Computed values

Calculations on CdCuTeF (P4/nmm) with LDA yield a heat of formation of -0.89 eV atom⁻¹.